1. Mo(110), with half a layer of O in threefold hollows (2×1), surface Mo atom (bonded to 2 O and 10 Mo, and to C of the adsorbate; 1.1 Å below the adsorbate-free surface's top heavy atom) beside reacted AlMe3 (split into C2H6Al (on O) and CH3 (on Mo)), coverage 0.89 per nm²: r2SCAN+rVV10 (remark: other products may be lower) shortest Mo–O bond 2.05 angstrom, longest Mo–O bond 2.20 angstrom, minimum Mo–Mo bond length 2.61 angstrom, longest Mo–Mo bond length 3.20 angstrom, Mo–C bond length to the adsorbate 2.43 angstrom